Computed values

Calculations on ordered Hf<sub>0.4</sub>Zr<sub>0.6</sub>O<sub>2</sub> (R-3m) (at 8 GPa) with DFT-PBE yield a lattice constant a of 3.569 Å, a unit cell dimension c of 43.71 Å, a mass density of 8.167 g/cc, an average nearest-neighbor distance ⟨d<sub>NN</sub>⟩ of 2.178 Å, a shortest center-to-vertex distance in the O coordination polyhedron of 2.167 Å and a longest O bond length in the first coordination shell of 2.203 Å.

Calculations on GeSiN<sub>2</sub>O (Cm) (-2.4% biaxial strain in the (100) plane) with DFT-PBE yield a lattice constant a of 5.753 Å, a b lattice parameter of 8.979 Å, a unit cell dimension c of 4.929 Å, a mass density of 3.776 g/cc, an average nearest-neighbor distance ⟨d<sub>NN</sub>⟩ of 1.720 Å and a longest Ge bond length in the first coordination shell of 1.845 Å.

With DFT-PBE, we obtain for IrNi2Cu2Al5 (Cm) a lattice constant a of 12.04 Å, a b lattice parameter of 4.034 Å, a unit cell dimension c of 6.804 Å, a mass density of 6.809 g/cc, an average nearest-neighbor distance ⟨d<sub>NN</sub>⟩ of 2.456 Å and a conventional-cell β of 122.4 degrees.

Calculations on Si<sub>5</sub>C<sub>7</sub> (Amm2) (at 1.5 GPa) with r2SCAN+rVV10 yield a lattice constant a of 6.510 Å, a b lattice parameter of 2.843 Å, a unit cell dimension c of 16.43 Å, a mass density of 2.452 g/cc, an average nearest-neighbor distance ⟨d<sub>NN</sub>⟩ of 1.604 Å and a shortest center-to-vertex distance in the C coordination polyhedron of 1.454 Å.

With DFT-PBE, we obtain for HfTi<sub>2</sub>Si<sub>2</sub> (I4/mmm) (+2.4% biaxial strain in the (110) plane) a lattice constant a of 3.806 Å, a unit cell dimension c of 11.78 Å, a mass density of 6.437 g/cc, an average nearest-neighbor distance ⟨d<sub>NN</sub>⟩ of 2.551 Å, a shortest center-to-vertex distance in the Ti coordination polyhedron of 2.605 Å and a longest Ti bond length in the first coordination shell of 2.746 Å.

Calculations on LiNi<sub>6</sub>Si<sub>4</sub> (R-3m) with DFT-PBE yield a lattice constant a of 4.872 Å and a unit cell dimension c of 18.63 Å.

With DFT-PBE, we obtain for La<sub>2</sub>AlGaO<sub>6</sub> (R-3) (at 15 GPa) a lattice constant a of 5.369 Å, a unit cell dimension c of 13.01 Å, a mass density of 7.220 g/cc and an average nearest-neighbor distance ⟨d<sub>NN</sub>⟩ of 1.990 Å.

With DFT-PBE, we obtain for PbZnTe<sub>2</sub> (I4/mcm) (at 2 GPa) a lattice constant a of 7.910 Å, a unit cell dimension c of 7.061 Å, a mass density of 7.934 g/cc, an average nearest-neighbor distance ⟨d<sub>NN</sub>⟩ of 2.875 Å, a shortest center-to-vertex distance in the Te coordination polyhedron of 2.703 Å and a longest Te bond length in the first coordination shell of 2.703 Å.

With DFT-PBE, we obtain for GaAlO<sub>3</sub> (Cm) (-0.8% biaxial strain in the (001) plane) a lattice constant a of 12.09 Å, a b lattice parameter of 2.987 Å, a unit cell dimension c of 5.817 Å, a mass density of 4.712 g/cc, an average nearest-neighbor distance ⟨d<sub>NN</sub>⟩ of 1.838 Å and a shortest center-to-vertex distance in the Ga coordination polyhedron of 1.836 Å.

Calculations on ScAgO<sub>2</sub> (P6<sub>3</sub>/mmc) with DFT-PBE yield a lattice constant a of 3.241 Å, a unit cell dimension c of 12.46 Å, a mass density of 5.413 g/cc and an average nearest-neighbor distance ⟨d<sub>NN</sub>⟩ of 2.100 Å.

With DFT-PBE, we obtain for ordered TiSi<sub>0.5</sub>Ge<sub>0.5</sub> (C2/m) (+2.4% biaxial strain in the (001) plane) a lattice constant a of 4.545 Å, a b lattice parameter of 3.767 Å, a unit cell dimension c of 7.442 Å, a mass density of 5.154 g/cc, an average nearest-neighbor distance ⟨d<sub>NN</sub>⟩ of 2.621 Å and a shortest center-to-vertex distance in the Ti coordination polyhedron of 2.594 Å.

With DFT-PBE, we obtain for GaInAsSb (Pmm2) (+1% uniaxial strain along [010]) a lattice constant a of 4.360 Å, a b lattice parameter of 4.443 Å, a unit cell dimension c of 6.198 Å, a mass density of 5.273 g/cc, an average nearest-neighbor distance ⟨d<sub>NN</sub>⟩ of 2.631 Å and a shortest center-to-vertex distance in the Ga coordination polyhedron of 2.569 Å.

Calculations on CaTaFe4 (F-43m) with DFT-PBEsol yield a lattice constant a of 6.886 Å, a mass density of 9.039 g/cc, an average nearest-neighbor distance ⟨d<sub>NN</sub>⟩ of 2.566 Å, a shortest center-to-vertex distance in the Fe coordination polyhedron of 2.422 Å and a longest Fe bond length in the first coordination shell of 2.448 Å.

With DFT-PBEsol, we obtain for GeSi11 (P3m1) a lattice constant a of 3.838 Å, a unit cell dimension c of 19.04 Å, a mass density of 2.609 g/cc and an average nearest-neighbor distance ⟨d<sub>NN</sub>⟩ of 2.355 Å.

Calculations on KCuNbN<sub>2</sub> (P-4m2) with DFT-PBEsol yield a lattice constant a of 3.669 Å, a unit cell dimension c of 6.224 Å, a mass density of 4.432 g/cc, an average nearest-neighbor distance ⟨d<sub>NN</sub>⟩ of 2.215 Å, a shortest center-to-vertex distance in the K coordination polyhedron of 2.851 Å and a longest K bond length in the first coordination shell of 3.112 Å.

With DFT-PBEsol, we obtain for TiMoH (Cm) (-3% uniaxial strain along [001]) a lattice constant a of 4.824 Å, a b lattice parameter of 3.126 Å, a unit cell dimension c of 4.423 Å, a mass density of 7.250 g/cc, an average nearest-neighbor distance ⟨d<sub>NN</sub>⟩ of 1.834 Å and a shortest center-to-vertex distance in the Ti coordination polyhedron of 1.862 Å.

With DFT-PBEsol, we obtain for HfZrSi2O8 (Pmm2) (at 7.5 GPa) a lattice constant a of 3.093 Å, a b lattice parameter of 3.502 Å, a unit cell dimension c of 10.60 Å, a mass density of 6.564 g/cc, an average nearest-neighbor distance ⟨d<sub>NN</sub>⟩ of 1.868 Å and a mean bond length between the Si site and its 4 nearest neighbours of 1.806 Å.

Calculations on Ga<sub>2</sub>SeTe<sub>2</sub> (R-3m) with PBE+D3(BJ) yield a lattice constant a of 3.969 Å, a unit cell dimension c of 26.64 Å, a mass density of 6.490 g/cc and an average nearest-neighbor distance ⟨d<sub>NN</sub>⟩ of 2.737 Å.

With PBE+U, we obtain for Cu3Cr2MnO6 (C2/m) a lattice constant a of 11.58 Å, a b lattice parameter of 3.094 Å, a unit cell dimension c of 9.137 Å and a conventional-cell β of 120.9 degrees.

Calculations on Al<sub>2</sub>TaNbO<sub>8</sub> (Cm) (-1% biaxial strain in the (001) plane) with DFT-PBE yield a lattice constant a of 16.02 Å, a b lattice parameter of 3.577 Å, a unit cell dimension c of 5.097 Å, a mass density of 5.183 g/cc, an average nearest-neighbor distance ⟨d<sub>NN</sub>⟩ of 1.841 Å and a shortest center-to-vertex distance in the Al coordination polyhedron of 1.801 Å.

Calculations on TaSi<sub>5</sub>C<sub>6</sub> (P3m1) with DFT-PBEsol yield a lattice constant a of 3.115 Å, a unit cell dimension c of 15.64 Å, a mass density of 4.971 g/cc and an average nearest-neighbor distance ⟨d<sub>NN</sub>⟩ of 1.908 Å.

Calculations on Pb<sub>4</sub>SnS<sub>5</sub> (I4/mmm) (at 8 GPa) with DFT-PBE yield a lattice constant a of 4.061 Å, a unit cell dimension c of 28.72 Å, a mass density of 7.766 g/cc, an average nearest-neighbor distance ⟨d<sub>NN</sub>⟩ of 2.848 Å, a shortest center-to-vertex distance in the Pb coordination polyhedron of 2.869 Å and a longest Pb bond length in the first coordination shell of 2.927 Å.

With DFT-PBEsol, we obtain for In<sub>3</sub>P<sub>2</sub>As (Cc) a lattice constant a of 7.278 Å, a b lattice parameter of 12.61 Å, a unit cell dimension c of 7.275 Å, a mass density of 5.078 g/cc, an average nearest-neighbor distance ⟨d<sub>NN</sub>⟩ of 2.557 Å and a conventional-cell β of 109.4 degrees.

Calculations on CoNiGeSi (Pm) with DFT (LDA) yield a lattice constant a of 5.194 Å, a b lattice parameter of 3.204 Å, a unit cell dimension c of 11.53 Å, a mass density of 7.558 g/cc, an average nearest-neighbor distance ⟨d<sub>NN</sub>⟩ of 2.266 Å and a conventional-cell β of 90.18 degrees.